Calculated properties

Within r2SCAN+rVV10, Ag2 Sb1 Zn1 (#62) is found to have a total magnetic moment per atom of 0.0 Bohr magnetons per atom.
Al2WO6 (Pbcn) was studied in r2SCAN meta-GGA, where its total magnetic moment per atom equals 0.0 Bohr magnetons per atom.
Within r2SCAN+U, low-temperature orthorhombic lanthanum cuprate is found to have a total magnetic moment per atom of 0.0 Bohr magnetons per atom.
Within r2SCAN meta-GGA, Ga2 La1 O6 Y1 (#82) is found to have a total magnetic moment per atom of 0.0 Bohr magnetons per atom.
VCr2P3 (P63/mcm) was studied in r2SCAN meta-GGA, where its total magnetic moment per atom equals 0.0 Bohr magnetons per atom.
C2 Nb4 Si1 (#63) was studied in r2SCAN meta-GGA, where its total magnetic moment per atom equals 0.0 Bohr magnetons per atom.
Within r2SCAN+U, Mg3 O4 V1 (#166) is found to have a total magnetic moment per atom of 0.0 Bohr magnetons per atom.
In2 O8 Ru1 Sb1 (#13) was studied in r2SCAN meta-GGA, where its total magnetic moment per atom equals 0.0 Bohr magnetons per atom.
Mg2 Se5 Ti2 (#12) was studied in r2SCAN+rVV10 (remark: the magnetic order is undecided), where its total magnetic moment per atom equals 0.2 Bohr magnetons per atom.
Within r2SCAN+U, InVO3 (Ibca) is found to have a total magnetic moment per atom of 0.0 Bohr magnetons per atom.
Fe2 La1 O6 Sb1 (#36) was studied in r2SCAN+U, where its total magnetic moment per atom equals 0.0 Bohr magnetons per atom.
La1 O5 Si1 Sm1 (#14) was studied in r2SCAN+rVV10 (remark: 4f moments left out), where its total magnetic moment per atom equals 0.0 Bohr magnetons per atom.
Mg1 Mn1 Se6 Ta2 (#1) was studied in r2SCAN+rVV10 (remark: the magnetic order is undecided), where its total magnetic moment per atom equals 0.2 Bohr magnetons per atom.
Within r2SCAN meta-GGA, Cl1 Fe2 O10 P3 (#7) is found to have a total magnetic moment per atom of 0.0 Bohr magnetons per atom.
Ge1 Nb1 O4 (#1) was studied in r2SCAN meta-GGA, where its total magnetic moment per atom equals 0.0 Bohr magnetons per atom.
Fe1 Ru1 Sc2 Te6 (#123) was studied in r2SCAN+rVV10, where its total magnetic moment per atom equals 0.0 Bohr magnetons per atom.
Ga5 Si1 (#15) was studied in r2SCAN meta-GGA, where its total magnetic moment per atom equals 0.0 Bohr magnetons per atom.
Within r2SCAN+rVV10, Si1 Te3 (#140) is found to have a total magnetic moment per atom of 0.0 Bohr magnetons per atom.
Within r2SCAN meta-GGA, Lu2 O5 Zn2 (#15) is found to have a total magnetic moment per atom of 0.0 Bohr magnetons per atom.
Ca3MoO5 (P21/c) was studied in r2SCAN meta-GGA, where its total magnetic moment per atom equals 0.0 Bohr magnetons per atom.
Within r2SCAN meta-GGA, Cu1 Fe2 H1 K2 S4 (#39) is found to have a total magnetic moment per atom of 0.0 Bohr magnetons per atom.
L21 Mn2TiAl was studied in r2SCAN meta-GGA, where its total magnetic moment per atom equals 0.8 Bohr magnetons per atom.
NiMnTi2N4 (P2/c) was studied in r2SCAN meta-GGA (remark: the magnetic order is undecided), where its total magnetic moment per atom equals 0.1 Bohr magnetons per atom.
Mn5Si3-type Zr5Si3 (#193) was studied in r2SCAN meta-GGA, where its total magnetic moment per atom equals 0.0 Bohr magnetons per atom.
Within r2SCAN meta-GGA, O2 Sc1 Sr1 (#12) is found to have a total magnetic moment per atom of 0.0 Bohr magnetons per atom.
ScTaF8 (P-1) was studied in r2SCAN+rVV10, where its total magnetic moment per atom equals 0.0 Bohr magnetons per atom.
Co3 Fe1 Ir1 Th1 (#187) was studied in r2SCAN meta-GGA, where its total magnetic moment per atom equals 1.3 Bohr magnetons per atom.
Ti2O3 (titanium(III) oxide) (#206) was studied in r2SCAN meta-GGA, where its total magnetic moment per atom equals 0.4 Bohr magnetons per atom.
Within r2SCAN+rVV10, Bi2 Ni4 S1 (#1) (remark: the magnetic order is undecided) is found to have a total magnetic moment per atom of 0.2 Bohr magnetons per atom.
Within r2SCAN+U+rVV10, olivine-type CaMnGeO4 is found to have a total magnetic moment per atom of 0.0 Bohr magnetons per atom.
Within r2SCAN meta-GGA, As1 Ni3 Ti2 Zr1 (#59) (remark: the magnetic order is undecided) is found to have a total magnetic moment per atom of 0.1 Bohr magnetons per atom.
Ge2 O6 Ta1 (#15) was studied in r2SCAN meta-GGA, where its total magnetic moment per atom equals 0.0 Bohr magnetons per atom.